Computed values

crystal	space group	case	method	remark	result
reactant-side complex (gas-phase protolysis, MoO2Br2 + CH3CH2OH → MoO2(CH3CH2O)Br + HBr)	-	in the singlet electronic state	ωB97X-D3(BJ)	-	distance between the Mo and Br atoms whose bond is broken in the reaction 2.45 Å; Mayer bond order for the molybdenum–bromine bond that undergoes cleavage in the reaction 0.92; distance between the H and O atoms whose bond is broken in the reaction 0.97 Å; Mayer bond order for the hydrogen–oxygen bond that undergoes cleavage in the reaction 0.94; d(Mo–O) for the bond formed by the reaction 2.37 Å; MBO of the Mo–O bond that forms in the reaction 0.24
uncovered (0001) face of ruthenium	-	band of the symmetric C-H stretch of CH3 bonded to Pt (3 modes per cell) at the reacting site after the step Pt(MeCp)Me3 → C9H15Pt* + H* (Pt(MeCp)Me3 dissociates at a C-H bond of the ring's methyl), cell covering 1.0 square nanometres	DFT (PBEsol)	the product may have lower forms	average bond length for the stretching mode 1.102 Å
a free-standing (10-10) film of 6 cation layers cut from wurtzite (P63mc) AlN	-	3×2 cell, bare, doped with 1 In for Al per 92 Å² cell, dopants in the middle layers	one-shot HSE06 on r2SCAN+rVV10 orbitals and geometries	not checked against measurements	solution energy (taking up wurtzite InN and giving off wurtzite AlN) 0.623 eV per In
initially bare Mo(110), then modified (added N: 1.2 per nm²)	-	recoil ejection of Mo from the surface, kick along the outward normal to the Mo atom, which has 10 Mo-Mo and 1 Mo-N bonds to the surface and lies 1.10 Å below the highest atom, 0.84 nm² cell at 0 K, one trajectory after a recoil of 9.643 eV	r2SCAN molecular dynamics	-	change in potential energy ΔU at t = 109.72 fs 6.98 eV; change in potential energy ΔU at t = 137.79 fs 7.72 eV; change in potential energy ΔU at t = 177.09 fs 7.94 eV; change in potential energy ΔU at t = 233.23 fs 7.99 eV
aqueous cleavage of the Si-O bond of Si(OH)3-OAs(OH)2 (a cluster model of arsenic-doped oxide) by HO2⁻ (keeping its O-O bond)	-	3 added explicit waters, c(etchant) = 1 mol/L, along the associative path	ωB97M-V/SMD//B3LYP-D4	this method missed its lab check; the change with temperature is unreliable	ΔG‡(80 °C, largest rise from reactants or any earlier minimum) 38.2 kJ mol⁻¹; log₁₀(k_TST/s⁻¹) per bond (80 °C, [etchant] = 1 M) 7.2
first transition state for H3PO4-assisted hydrolysis of the Si–O bond in Si(OSiH3)2(OH)-OH (SiO2 cluster model) in aqueous solution	-	3 further explicit waters, etchant at 1 mol/L, associative path; at this point: Si-O forms	B3LYP-D4/C-PCM	-	Si–O distance to the leaving group 1.642 Å; abs(ν_imag) 72 cm^-1; d(Si–O) of the forming bond 2.245 Å; angle between the forming bond and the leaving-group bond 82 deg
a Ga vacancy near the interface of SiO2 on the polar faces of Al0.25Ga0.75N	-	5.8 Å into the Al0.25Ga0.75N from interface 1, the metal face, (0001), of Al0.25Ga0.75N against SiO2, at a site bonded to 4 N	HSE06 hybrid DFT	one site in one model; not converged with the cell's size; an unsure charge correction; a broken-symmetry spin state; this method missed its lab check	effective correlation energy U_eff at charge state -1 0.63 eV
Ni	Fm-3m	in shear on (001) along [110], other stresses relaxed	DFT (PBEsol)	-	shear modulus G at small strain 151 GPa